DFT results

Formula & Symmetry & Method & Formation energy [eV/atom] \\
\hline
Sc$_{6}$Ga$_{2}$O & Fm$\bar{3}$m, cubic & DFT-r2SCAN & -1.0 \\
Sc$_{16}$Co$_{24}$Ir$_{7}$As & C2/m, monoclinic & DFT-r2SCAN & -0.5 \\
V$_{2}$MoRu & Fm$\bar{3}$m, cubic & DFT-PBEsol & -0.3 \\
BaSrBiSbO$_{6}$ & R3, rhombohedral & DFT-r2SCAN & -2.2 \\
FeCo$_{7}$ & Im$\bar{3}$m, cubic & DFT-PBEsol & 0.1 \\
HfV$_{2}$Al$_{4}$ & I4/mmm, tetragonal & DFT-r2SCAN & -0.4 \\
YPd$_{5}$Al$_{2}$ & I4/mmm, tetragonal & DFT-r2SCAN & -1.0 \\
Sc$_{2}$Zr & C2/m, monoclinic & r2SCAN+rVV10 & 0.0 \\
NbNiAs & Pnma, orthorhombic & DFT-r2SCAN & -0.6 \\
MgNi$_{5}$As$_{2}$ & Immm, orthorhombic & DFT-r2SCAN & -0.3 \\
Rb$_{2}$Ta$_{15}$O$_{32}$ & R$\bar{3}$, rhombohedral & DFT-r2SCAN & -2.9 \\
Cr$_{8}$Hf$_{7}$VF$_{48}$ & I4/mmm, tetragonal & r2SCAN+U & -3.5 \\
NdY$_{3}$Mo$_{8}$O$_{30}$ & P1, triclinic & DFT-HSE06 & -2.4 \\
Sc$_{2}$V$_{2}$O$_{7}$ & Fd$\bar{3}$m, cubic & r2SCAN+U & -3.1 \\
Ti$_{3}$CSe & Cmcm, orthorhombic & DFT-PBEsol & -1.0 \\
AgAlSnTe$_{4}$ & I$\bar{4}$, tetragonal & r2SCAN+rVV10 & -0.3 \\
Sr$_{11}$Mg$_{2}$Si$_{10}$ & C2/m, monoclinic & DFT-r2SCAN & -0.5 \\
Sr$_{2}$YNiPO$_{3}$ & P4/nmm, tetragonal & DFT-r2SCAN & -2.5 \\
MnTh$_{4}$O$_{4}$Se$_{5}$ & C2/m, monoclinic & DFT-r2SCAN & -2.8 \\
Rb4MgCl6 & R-3c & r2SCAN+rVV10 & -2.3 \\
SbTe$_{2}$ & P2$_{1}$/m, monoclinic & r2SCAN+D4 & -0.1 \\
CuRhS4 & P21/c & DFT-r2SCAN & -0.4 \\
AlSiCN & R3m & DFT-HSE06 & -0.8 \\
BiZr2O2 & P-3m1 & r2SCAN+rVV10 & -2.2 \\
HfZrN & P3m1, trigonal & DFT-r2SCAN & -1.4 \\
Al$_{6}$C$_{3}$N$_{2}$ & R$\bar{3}$m, rhombohedral & DFT-r2SCAN & -0.7 \\
Ca$_{9}$Sn$_{3}$O$_{2}$ & P$\bar{3}$m1, trigonal & r2SCAN+rVV10 & -1.5 \\
Cd$_{4}$TeSe$_{3}$ & Pmm2, orthorhombic & DFT-r2SCAN & -0.7 \\
Hf$_{7}$N$_{8}$ & Fm$\bar{3}$m, cubic & DFT-r2SCAN & -1.9 \\
Sc$_{8}$CoZn$_{2}$ & C2/m, monoclinic & DFT-r2SCAN & -0.2 \\
ZrTi15Sn8O48 & C2 & r2SCANh & -2.8 \\
ZnSiAsP & I2$_{1}$2$_{1}$2$_{1}$, orthorhombic & r2SCAN+rVV10 & -0.3 \\